SevenNet-0 (machine-learned potential) gives LuMoFe (Imma, orthorhombic) a shear modulus (Hill average) of 29.80 GPa, a Young's modulus (Hill average) of 82.76 GPa, a Poisson's ratio (Hill average) of 0.389, a longitudinal speed of sound in a polycrystal of 3.989 km/s, a transverse speed of sound in a polycrystal of 1.703 km/s and an elastic Debye temperature of 220.3 K.

LDA gives cubic perovskite PbSnO₃ (Pm3̄m, cubic) an energy of formation of -1.64 eV/atom.

HSE06 gives Na₂InGaSe₄ (Amm2, orthorhombic) a density of 3.951 g/cm³, a mean distance to the nearest neighbour of 2.563 Å, a lattice constant a of 4.060 Å, a lattice constant b of 8.134 Å, a lattice constant c of 13.91 Å and a mean distance from the Se site to its first shell of neighbours of 2.652 Å.

r2SCAN predicts that Sn₃Pb₄SeTe₆ (C2/m, monoclinic) has a mean electron mass of 0.17 m_e.

r2SCAN predicts that CaLa5S8 (I-4) has an elastic constant C33 of 127.2 GPa, an elastic constant C44 of 30.97 GPa, a Poisson's ratio (Hill average) of 0.294, a longitudinal speed of sound in a polycrystal of 4.893 km/s, a transverse speed of sound in a polycrystal of 2.644 km/s and an elastic Debye temperature of 305.4 K.

PBEsol+DMFT gives NiCo₂Al₃ (I4/mmm, tetragonal) a largest lasting moment of a d shell in the paramagnet of 0.304 μB, a largest instantaneous moment of a d shell of 1.344 μB and a mass enhancement of the quasiparticles of 1.467.

PET-OMat-S (machine-learned potential) gives NaLiCrO₄ (I4̄, tetragonal) a bulk modulus of 32 GPa.

MACE-MPA-0 (machine-learned potential) gives Pt₇In (Fm3̄m, cubic) an energy of formation of -0.20 eV/atom.

SevenNet-0 (machine-learned potential) gives Ag₃SbO₄ (C2/c, monoclinic) a lowest optical phonon at the zone centre (negative if imaginary) of 20.53 cm⁻¹.

PBEsol predicts that BaPtCdGa2 (I-4m2) (-2.25% uniaxial strain along [110], other dimensions held) has a density of states within about 0.2 eV of the Fermi level of 0.674 states/eV per atom, an energy relative to the unstrained cell of 3.163 meV/atom and a uniaxial stress, positive in tension of -2.011 GPa.

PBEsol gives V₅CuSi₂ (P4̄m2, tetragonal) a density of states within about 0.2 eV of the Fermi level of 0.808 states/eV per atom.

r2SCAN gives Rh₃Ni₃Ru₂Al₈ (P4/mmm, tetragonal) (P4/mmm order with 50% unlike pairs) a density of states within about 0.4 eV of the Fermi level of 0.327 states/eV per atom.

r²SCAN+SOC predicts that La₂Pt₂Pd₂P₃ (I4̄m2, tetragonal) has a density of states within about 0.2 eV of the Fermi level of 0.230 states/eV per atom.

r2SCAN gives CuHg2AlTe4 (Pmn21) (-2% uniaxial strain along [100]) a lattice constant a of 8.650 Å, a lattice constant b of 7.781 Å, a lattice constant c of 7.351 Å, a density of 6.726 g/cm³, a mean distance to the nearest neighbour of 2.650 Å and a shortest distance from Al to its first shell of neighbours of 2.631 Å.

PBEsol predicts that Sc₂OsNi (P4/mmm, tetragonal) has a volume of 15.7 Å³/atom.

r2SCAN predicts that Mg₄PbP₂As₂ (P4/mmm, tetragonal) has a lattice constant a of 4.393 Å, a lattice constant c of 11.47 Å, a density of 3.875 g/cm³ and a mean distance to the nearest neighbour of 2.624 Å.

WC gives β-MoGe₂ (+2.4% biaxial strain in the (100) plane) a calculated band gap of 0.00 eV. Experiment gives unstrained MoGe2 (phase not stated) a band gap of 0 eV (metallic, no gap).

PET-OMat-S (machine-learned potential) gives BaCrV₂O₈ (P3̄m1, trigonal) a bulk modulus of 62 GPa.

HSE06 gives Pt₃Cu₄ (R3m, rhombohedral) (-1% biaxial strain in the (0001) plane) a density of states within about 0.2 eV of the Fermi level of 0.309 states/eV per atom.

PBEsol predicts that Ni₃Fe₂Co₂ (Imm2, orthorhombic) has a net moment of 1.45 μB/atom.

HSE06 predicts that GeTiO3 (I4/m) has a calculated band gap of 2.77 eV.

TM predicts that Na₂MnTeO₆ (R3, rhombohedral) (spins ferromagnetic) has a hole mass (harmonic mean over directions) of 5.058 m_e and a largest spin moment on one atom of 2.707 μB.

BEEF-vdW gives Fe₂NiSn₃ (Cmmm, orthorhombic) a density of states within about 0.2 eV of the Fermi level of 0.687 states/eV per atom, a spin polarisation near the Fermi level of -12.20 % and a largest spin moment on one atom of 1.777 μB.

LDA+U gives Y₂Pt₂O₅ (P4₂/m, tetragonal) a mean electron mass of 1.27 m_e.

HSE06+D3(BJ) gives CH₇Ga₃O (P1̄, triclinic) (-1.2% biaxial strain in the (010) plane) (remark: doubtful) a mean electron mass of 1.02 m_e.

SevenNet-l3i5 (machine-learned potential) predicts that Co₃Ni₅Ge₄ (P3m1, trigonal) has a volume of 11.7 Å³/atom.

PBEsol gives Nb₂Mo₅Co (Pmmm, orthorhombic) a lowest optical phonon at the zone centre (negative if imaginary) of 110.0 cm⁻¹.

HSE06 predicts that LiGaCl₄ (I4̄, tetragonal) (at 0.5 GPa) has a density of 2.259 g/cm³.

r²SCAN+D3(BJ) predicts that InSbSe2Te (P3m1) has a volume of 28.1 Å³/atom.

PBEsol predicts that MnAl (Imma, orthorhombic) (no spin) has a volume of 12.1 Å³/atom.

HSE03 gives a freestanding sheet of PbFCl an electron affinity of 3.58 eV.

PBEsol predicts that HfZrIr₂Co₂Cd₂ (P4̄m2, tetragonal) (on the lattice of HfZrIr2Co2In2) has a density of states within about 0.2 eV of the Fermi level of 0.401 states/eV per atom, a shear modulus (Hill average) of 57.94 GPa, a Young's modulus (Hill average) of 156.4 GPa, an elastic constant C11 of 271.8 GPa, an elastic constant C12 of 91.85 GPa and an elastic constant C13 of 154.5 GPa.